Calculated properties

gaseous RuH(PhEt)(PH2), PhEt: ethylbenzene; ωB97X-D3(BJ); dipole moment 3.18 D
bare monoclinic HfO2(-111), recoil ejection of O from the surface, kick 50° from the outward normal at a random open azimuth to the O atom, which has 2 O-Hf bonds to the surface and is outermost, 1.31 nm² cell at 0 K; r2SCAN meta-GGA (remark: not checked against measurements); frozen-atom removal energy (to take neutral O far away with every atom frozen) 9.85 eV
α-cristobalite SiO2(101) with a single-silanol density of 4.9 nm⁻², band of the In-O stretch of O bonded to Hf and In (one mode per cell) at the reacting site after the step Hf-O-H* + InMe3 → Hf-O-InMe2* + CH4 (earlier: HfCl4 binds at O-H and loses Cl as HCl, then H2O replaces the grafted group's Cl with OH, releasing HCl (three times)), 1.6 nm² surface cell; r2SCAN+rVV10 (remark: the product may have lower forms); mean length of the stretching bonds 2.150 Å; Cartesian force constant between the bond's two atoms (along the bond) 6.5 eV/Å²
Sb (R-3m), cleavage along the (01-12) plane, A7 phase, cleavage across the 2.92 Å interlayer gap; r2SCAN meta-GGA (remark: not checked against measurements); rigid work of separation (both faces together, unrelaxed) 0.955 J/m²; peak traction (in rigid separation) 7.06 GPa; opening at the peak traction 0.49 Å; rigid work of separation per broken bond 0.60 eV